When HfSeTe [P3m1] is calculated with DFT (PBE), the density of states within about 0.2 eV of the Fermi level is 0.203 states/eV per atom and the mean Fermi velocity is 4.161 10⁵ m/s.

We ran r2SCAN meta-GGA on the (001) surface of CoCrSi2 [P21] (4.5 Å film) and found that its density of states within about 0.2 eV of the Fermi level is 0.513 states/eV per atom, its spin polarisation near the Fermi level is 3.39 % and its largest spin moment on one atom is 2.873 μB.

We ran WC on WGeSi [I4mm] and found that its density of states within about 0.2 eV of the Fermi level is 0.176 states/eV per atom and its mean Fermi velocity is 4.810 10⁵ m/s.

We ran DFT (PBE) on the (100) surface of ordered Hf0.5Ti0.5Ge0.5Si1.5 [C2] (film 8.6 angstroms in thickness) (remark: doubtful) and found that its density of states within about 0.2 eV of the Fermi level is 0.441 states/eV per atom.

When AgCu2AuSn2 [I4mm] is calculated with PBE+D3(BJ), the density of states within about 0.2 eV of the Fermi level is 0.313 states/eV per atom.

We ran BLYP on the (11-20) surface of titanium monosulfide (TiS) [P-6m2] (film 4.9 angstroms in thickness) and found that its density of states within about 0.2 eV of the Fermi level is 1.058 states/eV per atom.

We ran DFT (PBEsol) on the (001) surface of platinum (Pt) [Fm-3m] (film 5.9 angstroms in thickness) and found that its density of states within about 0.2 eV of the Fermi level is 1.813 states/eV per atom.

We ran WC on the (11-20) surface of CoRhAl4 [R-3m] (8.1 Å film) and found that its density of states within about 0.2 eV of the Fermi level is 0.469 states/eV per atom.

We ran r2SCAN meta-GGA on the (10-10) surface of hafnium nitride (HfN) [P63/mmc] (film 10.8 angstroms in thickness) and found that its density of states within about 0.2 eV of the Fermi level is 0.350 states/eV per atom.

We ran r2SCAN+rVV10 on NbWMo2 [Cmm2] and found that its density of states within about 0.2 eV of the Fermi level is 0.443 states/eV per atom and its mean Fermi velocity is 7.281 10⁵ m/s.

When the (001) surface of CuAuSn [I4/mmm] (film 19.4 angstroms in thickness) is calculated with DFT (PBEsol), the density of states within about 0.2 eV of the Fermi level is 0.436 states/eV per atom.

When Mn2ZnAl [P4/mmm] is calculated with DFT (PBEsol), the density of states within about 0.2 eV of the Fermi level is 0.686 states/eV per atom, the mean Fermi velocity is 3.673 10⁵ m/s, the spin polarisation near the Fermi level is -47.99 % and the largest spin moment on one atom is 2.523 μB.

We ran DFT (PBEsol) on barium disilicide (BaSi2) [P6/mmm] and found that its density of states within about 0.2 eV of the Fermi level is 0.573 states/eV per atom.

When MgBi [P-6m2] is calculated with DFT (PBEsol), the density of states within about 0.2 eV of the Fermi level is 0.524 states/eV per atom.

When a slab cut parallel to the (0001) plane of Ru2Ir (thickness ≈ 13 Å, indexed as {111} in the underlying cubic cell) is calculated with PW91, the density of states within about 0.2 eV of the Fermi level is 1.170 states/eV per atom.

We ran DFT (PBE) on a sheet of NbW2S6 [Cm] (2 layers) and found that its density of states within about 0.2 eV of the Fermi level is 0.370 states/eV per atom.

When a (100) film of VO2 (about 11 Å thick, with S for the outermost O) is calculated with DFT (PBE), the density of states within about 0.2 eV of the Fermi level is 0.480 states/eV per atom, the spin polarisation near the Fermi level is 56.49 % and the largest spin moment on one atom is 0.867 μB.

When the (11-20) surface of HfZrVN3 [P3m1] (9.5 Å film) is calculated with r2SCAN meta-GGA (remark: doubtful), the density of states within about 0.2 eV of the Fermi level is 0.412 states/eV per atom.

When a slab cut parallel to the (110) plane of lithium (Li) (thickness ~10 Å, Ag replacing the outermost Li atoms) is calculated with DFT (PBE), the density of states within about 0.2 eV of the Fermi level is 0.327 states/eV per atom.

When the (11-20) surface of titanium aluminide (TiAl) [P-6m2] (film 8.5 angstroms in thickness) is calculated with DFT (PBE), the density of states within about 0.2 eV of the Fermi level is 0.892 states/eV per atom.

We ran DFT (PBEsol) on the (100) surface of TiPtSi2 [Pmn21] (4.0 Å film) and found that its density of states within about 0.2 eV of the Fermi level is 0.608 states/eV per atom.

We ran DFT-LDA on CdSnS3 [R3m] and found that its density of states within about 0.2 eV of the Fermi level is 0.255 states/eV per atom.

When YZrCl2 [R3m] is calculated with optB88-vdW, the density of states within about 0.2 eV of the Fermi level is 0.913 states/eV per atom and the mean Fermi velocity is 0.955 10⁵ m/s.

We ran revPBE on the (10-10) surface of WCu5 [P6322] (11.7 Å film) and found that its density of states within about 0.2 eV of the Fermi level is 0.830 states/eV per atom.

When copper aluminum diselenide (CuAlSe2) [Amm2] is calculated with rev-vdW-DF2, the density of states within about 0.2 eV of the Fermi level is 0.200 states/eV per atom and the mean Fermi velocity is 8.461 10⁵ m/s.

When VTaC2 [P4/mmm] is calculated with DFT (PBE), the density of states within about 0.2 eV of the Fermi level is 0.510 states/eV per atom, the mean Fermi velocity is 5.154 10⁵ m/s, the shear modulus (Hill average) is 217.1 GPa, the Young's modulus (Hill average) is 527.3 GPa, the elastic constant C11 is 598.0 GPa and the elastic constant C12 is 211.3 GPa.

We ran DFT (PBE) on a slab cut parallel to the (001) plane of chromium dioxide (CrO2) (thickness ~7 Å, Se replacing the outermost O atoms) and found that its density of states within about 0.2 eV of the Fermi level is 0.564 states/eV per atom, its spin polarisation near the Fermi level is 71.75 % and its largest spin moment on one atom is 2.719 μB.

When the (111) surface of Zr3Al [Pm-3m] (7.5 Å film) is calculated with DFT-LDA, the density of states within about 0.2 eV of the Fermi level is 1.774 states/eV per atom.

We ran DFT-LDA on the (001) surface of CrGeTe2 [Pnnm] (film 6.1 angstroms in thickness) and found that its density of states within about 0.2 eV of the Fermi level is 0.511 states/eV per atom, its spin polarisation near the Fermi level is 51.19 % and its largest spin moment on one atom is 3.918 μB.

We ran r2SCAN meta-GGA on the (001) surface of AgCuSn [I4/mmm] (film 19.9 angstroms in thickness) (remark: doubtful) and found that its density of states within about 0.2 eV of the Fermi level is 0.349 states/eV per atom.

When Mg3Sn [P63/mmc] is calculated with DFT-LDA, the density of states within about 0.2 eV of the Fermi level is 0.444 states/eV per atom.

We ran r2SCAN meta-GGA on a (110) film of CoSi2 (about 9 Å thick) and found that its density of states within about 0.2 eV of the Fermi level is 0.521 states/eV per atom.